{"formula": "F at the Σ3 (111)[1-10] symmetric tilt grain boundary in fcc Cu", "case": "substituting for Cu 2.1 Å from the boundary plane, one solute atom per 0.66 nm²", "xc": "r²SCAN", "remark": "this method missed its lab check", "segregation energy from a substitutional site in bulk Cu (negative if bound) [eV]": 0.00}
{"formula": "magnesium at the coincidence-lattice interface of copper (111) with the nitrogen-terminated (111) face of TiN", "case": "solute on the most open Cu site, one per 0.66 nm², 4:3 cell match, 30° rotation, TiN strain -2.4% and -2.4%", "xc": "r²SCAN", "remark": "not checked against measurements; an idealized interface, with no sites tried inside the TiN; the two sides sheared, so it depends on the coverage", "segregation energy from a substitutional site in bulk Cu (negative if bound) [eV]": -0.04}
{"formula": "Cl at the Cu(111)/TaN(0001) coincidence interface with Ta-terminated WC-type TaN", "case": "most stable interstitial site, solute density one per 0.66 nm², cells matched 4:3 at the surfaces, in-plane twist 30°, TaN strains -0.6% and -0.6%", "xc": "r²SCAN", "remark": "not checked against measurements; an idealized interface, with no sites tried inside the TaN", "segregation energy from a substitutional site in bulk Cu (negative if bound) [eV]": 0.60}
{"formula": "interfacial Pd in the Cu(111)/Si3N4(0001) coincidence interface (beta polymorph of Si3N4)", "case": "most stable interstitial site, solute density one per 0.50 nm², cells matched 9:1 at the surfaces, in-plane twist 0°, Si3N4 strains -0.3% and -0.3%", "xc": "r²SCAN", "remark": "not checked against measurements; an idealized interface, with no sites tried inside the Si3N4", "segregation energy from a substitutional site in bulk Cu (negative if bound) [eV]": 0.92}
{"formula": "Co at the Cu(111)‖3C-SiC(111) coincidence interface, SiC being Si-terminated", "case": "solute on the most open Cu site, one per 0.72 nm², 13:9 cell match, 13.9° rotation, SiC strain -1.4% and -1.4%", "xc": "r²SCAN", "remark": "not checked against measurements; an idealized interface, with no sites tried inside the SiC", "segregation energy from a substitutional site in bulk Cu (negative if bound) [eV]": -0.07}
{"formula": "P-doped Cu(111)/bcc Ta(110) coincidence interface", "case": "solute coverage 1 atom per 0.78 nm², 14:10 coincidence cell, 10.2° rotation, Ta strained 3.1% and -2.7%", "xc": "r²SCAN", "remark": "not checked against measurements; an idealized interface, with no sites tried inside the Ta", "segregation energy from a substitutional site in bulk Cu (negative if bound) (most stable site) [eV]": -0.80}